Calculated properties

* 4H-SiC (P63mc), vacancy of C, 4H polytype, charge -1, spin 1/2, on the quasi-cubic site of C, about Cs symmetry, nucleus: C with 4 Si at 1.87 to 1.93 Å, 1.93 Å from the atom with the most spin, mean of 2 alike: PBEsol on HSE06 geometries ¹³C Fermi contact term a 35.7 MHz, dipolar part of the ¹³C hyperfine interaction, (A∥ − A_iso)/2 4.71 MHz, Voronoi atomic spin population ρ 0.056 electrons